crystal, space group, case, method, remark, result
NbCl5, C2/m, -, rev-vdW-DF2, has imaginary modes, energy of a P21/c polymorph relative to this structure 0.002 eV per atom
amorphous SiO2, -, "one NO molecule, at one cell's lowest site, centred 3.14 Å from the nearest atom of the undisturbed glass, closest contact N to O 2.99 Å", r2SCAN on r2SCAN+rVV10 geometries, not checked against measurements; a learned potential made the glass; the search can miss sites where the gas takes an electron or reacts, "solution energy (relative to the free gas, negative if bound) -0.16 eV"
cubic zirconium nitride, Fm-3m, diffusion of interstitial ruthenium, r2SCAN meta-GGA, -, "Bader charge on Ru in the most stable configuration -0.14 e; m_Ru, lowest-energy state 0.0 μ_B; ΔV_rel (ground state) 23.1 Å3; minimum Ru-N distance in the ground state 2.05 Å; minimum Ru-Zr distance in the ground state 2.18 Å"
wurtzite GaN with Ca on 16.7% of the cation sites and Hf on 16.7% of the cation sites, -, "(0001) film at 0% biaxial strain, one quasi-random Ga32Ca8Hf8N48 cell", r2SCAN+rVV10, -, effective coordination number of gallium 3.9; average bond distance of Ga to its bonded neighbors 1.962 Å; effective coordination number of calcium 4.0; average bond distance of Ca to its bonded neighbors 2.287 Å; effective coordination number of hafnium 4.0; average bond distance of Hf to its bonded neighbors 2.048 Å
beta-gallium oxide, C2/m, "Mg_Ga, charge 0, spin 1/2, on the Ga site with 6 O at a mean 2.00 Å, about C1 symmetry, nucleus: O with 3 Ga at 1.85 to 1.93 Å, 2.78 Å from the atom with the most spin", r2SCAN on HSE06 geometries, in a test radical the isotropic part was over 25% off the all-electron value, ¹⁷O A_iso -5.29 MHz; anisotropic ¹⁷O hyperfine coupling constant b (A∥ = a + 2b) -7.19 MHz
beta-silicon nitride, -, "Fe_i, charge +1, spin 3/2, about S6 symmetry, nucleus: Si with 4 N at 1.72 to 1.75 Å, 2.8 Å from the atom with the most spin, mean of 6 alike", PBEsol on HSE06 geometries, -, spin density integrated over the atom's Voronoi cell -0.006 electrons
"amorphous mixed oxide of indium, gallium and zinc in the atomic proportions 2:1:2", -, "O vacancy (charge +1; the missing O was bonded to 1 In, 1 Ga and 1 Zn; nearest metals Ga at 1.8 Å, Zn at 1.9 Å, In at 2.4 Å, Zn at 3.3 Å and Zn at 3.4 Å)", LAK on r2SCAN geometries, not checked against measurements; a learned potential made the glass; this form is never the stable one in HSE06, "rms width of the whole ESR spectrum from In, Ga and H hyperfine coupling 29.3 mT; rms width of the whole ESR spectrum from In, Ga and H hyperfine coupling with the dominant nucleus omitted 6.9 mT; normalized participation ratio of the spin density (~160-atom cell) 0.060"
B2 YCd, Pm-3m, cell and coordinates from the r²SCAN meta-GGA, r2SCAN + Boltzmann transport with a constant mean free path, not checked against measurements, "transverse orbital magnetoresistance ratio averaged over three axes for field times mean free path of 100 T nm 1.5 %; transverse orbital magnetoresistance ratio averaged over three axes for field times mean free path of 1000 T nm 24 %; longitudinal orbital MR (three-axis average, field × mean free path = 100 T nm) 0.35 %; longitudinal orbital MR (three-axis average, field × mean free path = 1000 T nm) 6.5 %"
gas-phase reaction Al(dmap)(CH3)2 → Al(CH3N(CH2)CH2CH(CH3)O)(CH3) + CH4, -, dmap: 1-dimethylamino-2-propoxide, rev-vdW-DF2//PBE0-D3(BJ), the same calculation in ωB97M-V missed its lab check on main-group barriers, ΔH‡_298 (single step) 216.4 kJ mol⁻¹
"hydroxylated monoclinic HfO2(001), with 7.6 bridging OH per nm²", -, "surface O atom (bonded to 2 Hf, and to Si of the adsorbate; level with the adsorbate-free surface's top heavy atom) beside the adsorbed product of the step O-H* + SiMe3(NMe2) → O-SiMe3* + HNMe2, coverage 0.95 per nm²", HSE06 ΔSCF on r2SCAN+rVV10 geometries, "its lab check passed, but had no case like this; the product may have lower forms", binding energy Eb of the oxygen 1s level with respect to the vacuum level of the surface without adsorbates (calibrated to one measured line) 535.70 eV; O 1s core-level shift with respect to the substrate line 0.39 eV
FeB-type titanium monosilicide, -, "r2SCAN-relaxed structure, b < c < a", r2SCAN meta-GGA, -, "ρλ along the a axis at constant λ 32.2 ×10⁻¹⁶ Ω m²; ρ₀λ product along b (constant mean free path approximation) 29.6 ×10⁻¹⁶ Ω m²; ρλ along the c axis at constant λ 31.9 ×10⁻¹⁶ Ω m²; ρ·λ (constant-MFP model, with ρ taken as 3/Tr σ) 31.2 ×10⁻¹⁶ Ω m²"
F⁺ fragment ion production via e⁻ + BFI → BI + F⁺ + 2e⁻ in the gas phase, -, -, B2GP-PLYP-D3(BJ)//ωB97X-D3(BJ), not checked against measurements, thermochemical onset at 0 K 23.10 eV